Calculated properties

When polar orthorhombic (Pca21) Hf0.5Zr0.5O2 with Ba on 3.12% of the cation sites and compensating vacancies on 1.56% of the O sites ((001) film at 0% biaxial strain, one quasi-random Zr16Hf15BaO63 cell, lowest unconstrained path found for polarization reversal in 32 formula units) is calculated with r2SCAN (remark: not checked against measurements; the path passes a structure below both polar states), the ΔEsw (switching barrier) is 26.0 meV per formula unit.
We ran PBEsol on Zn/Ti co-substituted wurtzite AlN with cation-site fractions of 16.7% Zn and 16.7% Ti ((0001) film, -1% biaxial strain, one Al32Zn8Ti8N48 SQS, lowest-barrier unconstrained switching path found, 48 f.u.) (remark: not checked against measurements) and found that its ΔEsw (switching barrier) is 83.2 meV per formula unit.
We ran r2SCAN on Pca2₁ Hf0.5Zr0.5O2 with 6.25% Al on cation sites and 3.12% F on anion sites (σ = 0, Hf15Zr15Al2O62F2 SQS (one configuration), homogeneous P reversal through P4_2/nmc) (remark: not checked against measurements; the tetragonal structure is distorted) and found that its ΔEsw (switching barrier) is 56.6 meV per formula unit, its energy difference between the reversed and initial states at fixed dopant positions is 25.9 meV per formula unit and its Ps = ΔP/2 along the c axis is 45.1 μC/cm².
When polar o-Hf0.5Zr0.5O2 with 3.12% of the cations replaced by Zn and 1.56% of the O sites left vacant as compensation ((001)-oriented film at -2% epitaxial strain, biaxial, one Zr16Hf15ZnO63 special quasirandom structure, uniform switching through the Pbcm phase, oxygen ions passing through the cation planes) is calculated with r2SCAN (remark: not checked against measurements), the ΔEsw (switching barrier) is 136.4 meV per formula unit, the energy difference between the reversed and initial states at fixed dopant positions is 1.0 meV per formula unit and the Ps = ΔP/2 along the c axis is 65.6 μC/cm².